{"formula": "bulk solid AlF3", "sg": "R-3c", "case": "etch reaction AlF3(s) + 3 HCOOH(g) → Al(HCOO)3(g) + 3 HF(g)", "xc": "rev-vdW-DF2//r2SCAN+rVV10", "remark": "only r2SCAN+rVV10 has a lab check's verdict", "total reaction energy per atom removed [eV]": 2.85}